## melt-quenched amorphous InGaZnO4 (quench rate 3 K/ps), O atom (bonded to 1 In, 1 Ga and 2 Zn at 1.92 to 2.31 Å), sample 2, generated by quenching, no defect introduced
r2SCAN results
remark: such values missed their lab check; a learned potential made the glass
¹⁷O NMR quadrupolar coupling parameter C_Q: 1.74 MHz
EFG asymmetry parameter η: 0.75